Calculated properties

Calculations on Mo2Si2C (P6_3/mmc, #194) with LDA+SOC yield a density of electronic states g(E) within roughly 0.2 eV on either side of the Fermi level of 0.464 states/eV per atom. As measured, SrO (Fm-3m) has a band gap of 6.0 eV. Calculations on rock-salt strontia (Fm-3m, #225) with Hartree-Fock yield a computed bandgap of 12.8 eV. With HSE06, we obtain for AgPd3Ta2 (P4mm, #99) a density of electronic states g(E) within roughly 0.2 eV on either side of the Fermi level of 0.475 states/eV per atom. With PBEsol, we obtain for AlCuZnHf (F-43m, #216) a Voigt–Reuss–Hill shear modulus of 41.44 GPa, an aggregate Young's modulus Y (VRH) of 112.4 GPa, an elastic constant C11 of 164.9 GPa, an elastic constant C12 of 112.5 GPa, an elastic constant C44 of 56.40 GPa and a Drude plasma energy ħω_p averaged over directions of 4.354 eV. Calculations on Sc2BiLaO6 (R3, #146) (lattice parameters set to LaBiAl2O6 values) with LDA yield a computed bandgap of 2.5 eV. With SCAN+rVV10, we obtain for CdCa2Te3 (P-3m1, #164) an orientationally averaged effective hole mass (harmonic average) of 0.426 m0. Calculations on ordered RbSbS0.5TeSe0.5 (P1, #1) with r²SCAN+D3(BJ) (remark: doubtful) yield an orientationally averaged effective hole mass (harmonic average) of 1.290 m0. Calculations on W3SSe5 (P3m1) (on the lattice of Zr3SSe5) with rVV10 (remark: without LO-TO splitting) yield an ω_max(Γ) of 256 1/cm. Calculations on Ga5InAs6 (R3, #146) with HSE06 yield a computed bandgap of 1.1 eV. With LAK, we obtain for MnLaSi3 (I4mm, #107) a volume of 18 Å³ per atom. With PBEsol, we obtain for Al3NiRu2 (P4/mmm, #123) (lattice parameters set to Ru2RhAl3 values) an average nearest-neighbor distance of 2.564 Å and an average Ni-site bond length (8 nearest neighbors) of 2.563 Å. Calculations on K3ClI2 (P-3m1) with r2SCAN yield a lowest optical-branch frequency at the BZ center (negative for an imaginary mode) of 45.81 1/cm. With LMBJ, we obtain for tripotassium vanadate (K3VO4) (I-42m, #121) a computed bandgap of 5.2 eV. Calculations on ordered IrBiSe0.5S0.5 (P2_1, #4) with LDA yield a computed bandgap of 0.6 eV. With HSE06, we obtain for ZnNi6W (P4/mmm, #123) ((001) biaxial strain, ε = +1%) a density of electronic states g(E) within roughly 0.2 eV on either side of the Fermi level of 0.195 states/eV per atom, a strain energy per atom of 2.059 meV/atom and a mean in-plane stress (negative in compression) of 2.942 GPa. Calculations on WSr2O5 (C2/c, #15) ((001) biaxial strain, ε = +2.4%) with r2SCAN yield a volume of 15 Å³ per atom. With SOGGA, we obtain for SnScAl2 (P4/mmm, #123) (lattice parameters set to Mg2ScSn values) (remark: doubtful) a mean Fermi velocity ⟨vF⟩ of 5.589 10⁵ m/s. With WC, we obtain for TiAg2Na2S4 (C222, #21) a volume of 23 Å³ per atom. With PBEsol, we obtain for ZnCd2S2Te (Imm2, #44) a volume of 26 Å³ per atom. Calculations on AuAsCO (P2_1/m, #11) with HSE06+D3(BJ) yield a computed lowest direct band-gap energy E_dir of 1.968 eV, an orientationally averaged effective hole mass (harmonic average) of 0.402 m0, a Voigt–Reuss–Hill shear modulus of 5.66 GPa, an aggregate Young's modulus Y (VRH) of 14.89 GPa and a Poisson's ratio νH in the Hill approximation of 0.315. Calculations on Ti2SiC (P6_3/mmc, #194) with r2SCAN yield an electron-phonon resistivity at 300 K of 18 uOhm cm. Calculations on ordered Ba2NCl0.5I0.5 (R-3m, #166) with r2SCAN yield a D_calc of 5.153 g/cm3, an average nearest-neighbor distance of 2.977 Å, an a of 4.156 Å, a c lattice constant of 47.81 Å and an average Ba-site bond length (3 nearest neighbors) of 2.807 Å. Calculations on Pd4SiGe (Imma) with HISS yield a density of electronic states g(E) within roughly 0.4 eV on either side of the Fermi level of 0.125 states/eV per atom and an E_mix (ref. Pd2Si and Pd2Ge, both P4/nmm) of 5.518 meV/atom. With r2SCAN, we obtain for Bi6In3CaSr2 (C2/m, #12) a lowest optical-branch frequency at the BZ center (negative for an imaginary mode) of 15.16 1/cm.